optB88-vdW run on HfSSe (C2/m, No. 12) (remark: without LO-TO splitting) finished: top optical phonon = 307 cm-1
DFT-PBEsol run on CdZnSi2O6 (R3, No. 146) (remark: without LO-TO splitting) finished: top optical phonon = 767 cm-1
DFT (LDA) run on Pb2AlTaO6 (P4/mmm) (remark: without LO-TO splitting) finished: top optical phonon = 759 cm-1
PET-OMAD-S (machine-learned potential) run on PbGeC2 (P-4m2, No. 115) (remark: without LO-TO splitting) finished: top optical phonon = 639 cm-1
SevenNet-l3i5 (machine-learned potential) run on SrPbSn2O6 (I-42m) (remark: without LO-TO splitting) finished: top optical phonon = 697 cm-1
DFT-PBE run on L10 PdZn, uniaxial [001] strain of -0.8% (remark: without LO-TO splitting) finished: top optical phonon = 176 cm-1
PET-MAD-S 1.6 (machine-learned potential) run on Mg3Hg3Se2Te4 (P3m1, No. 156) (remark: without LO-TO splitting) finished: top optical phonon = 293 cm-1
DFT (LDA) run on Ca3ZnO4 (P-6m2) (remark: without LO-TO splitting) finished: top optical phonon = 623 cm-1
PBE+D3(BJ) run on MgCl2 (Cmcm, No. 63) (remark: without LO-TO splitting) finished: top optical phonon = 365 cm-1
DFT-PBEsol run on NaLiIn2Se4 (C2221, No. 20) (remark: without LO-TO splitting) finished: top optical phonon = 316 cm-1
DFT (LDA) run on Sn2PbSeTe2 (P3m1, No. 156) (remark: without LO-TO splitting) finished: top optical phonon = 145 cm-1
DFT-PBEsol run on Al2TeSe, sheet (remark: without LO-TO splitting) finished: top optical phonon = 442 cm-1